Formula & Symmetry & Case & Functional & E$_{vac}$ − E$_{CBM}$ [eV] & observed \\
\hline
rock-salt CdSe & - & (110)-oriented surface, 4.0 Å thick film & RPBE & 4.03 & CdSe (P63mc): electron affinity 4.95 eV (approximate value) \\
trigonal MgHgZnS$_3$ & No. 156 & (11$\bar{2}$0)-oriented surface, 6.0 Å thick film & revPBE & 3.76 & - \\
monoclinic In$_2$AlP$_2$As & No. 8 & (010)-oriented surface, 10.3 Å thick film & DFT-LDA & 4.39 & - \\
orthorhombic GeSi$_3$ & No. 31 & (100)-oriented surface, 5.8 Å film with H-terminated surfaces & DFT (PBEsol) & 3.36 & - \\
rhombohedral Si$_2$CGe & No. 160 & (11$\bar{2}$0)-oriented surface, 3.4 Å thick film & r2SCAN meta-GGA & 4.21 & - \\
rhombohedral Bi$_2$Te$_3$ & No. 166 & free-standing 2D crystal, N = 3 layers & HSE06@PBE & 4.29 & Bi2Te3 (R-3m): electron affinity 5.2 eV \\
orthorhombic YSc$_2$N$_3$ & No. 63 & (001)-oriented surface, 9.3 Å thick film & B3LYP & 2.24 & - \\
Ga3As2Sb & Imm2 & (100) surface, 8.3 Å film & PBE+rVV10L & 3.99 & - \\
trigonal GaBN$_2$ & No. 156 & (11$\bar{2}$0)-oriented surface, 8.6 Å thick film & DFT-LDA & 3.35 & - \\
monoclinic AgP$_2$VSe$_6$ & No. 5 & free-standing 2D crystal, N = 2 layers & DFT (PBE) & 4.74 & - \\
monoclinic CaCdF$_4$ & No. 12 & (100)-oriented surface, 6.2 Å thick film & HSE06@PBE & 3.17 & - \\
monoclinic Ge$_2$STe & No. 8 & (010)-oriented surface, 8.1 Å thick film & DFT-LDA & 4.29 & - \\